Computed values

DFT-PBEsol predicts that Co5Pd3 [Pmm2] has an a-axis lattice constant of 2.598 Å, a lattice parameter b of 8.357 Å, a c of 4.472 Å, a crystallographic density D_x of 10.50 g/cm^3 and an average nearest-neighbor distance ⟨d_NN⟩ of 2.486 Å.

optB88-vdW+SOC gives Co2Ir2NiAg [Amm2] (parallel spin alignment) a calculated band-gap energy of 0.00 eV.

HISS gives Au3Ni5 [I-4m2] (ferromagnetic configuration) a N(E) within ~0.4 eV of E_F of 0.252 states/eV per atom, a spin polarization ratio near the Fermi energy of -13.60 % and a highest spin magnetic moment among all atomic sites of 0.950 μB.

hybrid DFT (HSE06) predicts that In3Te2 [R-3m] has a calculated band-gap energy of 0.00 eV.

hybrid DFT (HSE06) predicts that Re3Pt12Co [P4/mmm] (remark: doubtful) has a formation energy of -0.06 eV atom⁻¹.

DFT-PBEsol gives NbMoRu2Co2 [Cm] (under biaxial strain of -1.5% in the (001) plane) a N(E) within ~0.4 eV of E_F of 1.037 states/eV per atom, a strain energy of 9.592 meV per atom and an average in-plane stress (tensile positive) of -7.674 GPa.

DD-r2SCANH predicts that thoreaulite (Ta2SnO6) (+2% strain applied along the [010] axis) has a calculated band-gap energy of 3.61 eV.

DFT (r2SCAN) gives ordered CoAl0.5In0.5 [P-3m1] a calculated band-gap energy of 0.00 eV.

r2SCAN+D3(BJ) gives monoclinic NbTe2 [C2/m] a formation energy of -0.54 eV atom⁻¹.

HSE06+BSE gives cubic perovskite CsZnF3 a binding energy of the first direct exciton of 1.245 eV and a n(589 nm) with excitonic effects of 1.646.

SOGGA gives Sr4Al5La [P4/mmm] a N(E) within ~0.2 eV of E_F of 0.606 states/eV per atom.

MACE-MPA-0+D3(BJ) (machine-learned potential) gives C6H2B2Cl2O4 [P-1] (at 6 GPa) a softest optical mode frequency at q = 0 (negative if unstable) of 92.47 cm^-1.

DFT (LDA) predicts that TaPt2SSe5 [P3m1] has a formation energy of -0.53 eV atom⁻¹.

DFT-PBEsol predicts that Li2PbGeSe4 [I-42m] has a K_0 of 40 GPa.

DFT-PBEsol gives Mn7Co [R-3m] a transverse wave speed c_T in a polycrystalline solid of 2.846 km/s and an elastic Debye temperature θ_D of 430.2 K.

DFT (r2SCAN) gives AgTlVF6 [F-43m] (under biaxial strain of -4.5% in the (111) plane) an a-axis lattice constant of 8.476 Å, a crystallographic density D_x of 5.254 g/cm^3, an average nearest-neighbor distance ⟨d_NN⟩ of 2.027 Å, a minimum distance from V to its nearest neighbors of 1.842 Å, a longest V bond length in the first coordination shell of 1.865 Å and a lattice strain Δd/d_0 of the (111) planes of 7.334 %.

OFR2 predicts that Nb5Mo [P4/mmm] (+1.8% shear, axes [001] and [110]) has a N(E) within ~0.2 eV of E_F of 1.178 states/eV per atom, a strain energy of 0.362 meV per atom and a tangential stress of 0.471 GPa.

PET-OMat-S (machine-learned potential) predicts that KSbTe2 [R3m] has an atomic volume of 36.8 Å³/atom.

rVV10 gives Pb4H6Cl10Si4 [P-1] a formation energy of -0.44 eV atom⁻¹.

PET-MAD-S 1.6 (machine-learned potential) gives Al3Y3AgCuHg [P-6] a C44 of 59.67 GPa, a Poisson's ratio (Hill) of 0.270, a polycrystalline longitudinal sound velocity of 4.507 km/s, a transverse wave speed c_T in a polycrystalline solid of 2.532 km/s and an elastic Debye temperature θ_D of 303.7 K.

hybrid DFT (HSE06) gives WSb4 [C2/c] (remark: doubtful: it includes the strain energy of another functional's geometry) a formation energy of 0.30 eV atom⁻¹.

PET-OMAD-S (machine-learned potential) gives SnSi4O9 [C2] (at 3 gigapascals) an atomic volume of 10.9 Å³/atom.

hybrid DFT (HSE06) gives Ga3Sc4BN8 [P3m1] a calculated band-gap energy of 2.96 eV.

DFT (r2SCAN) predicts that PtNi7 [P-6m2] (under biaxial strain of +1.2% in the (0001) plane) (remark: doubtful) has a strain energy of 3.734 meV per atom.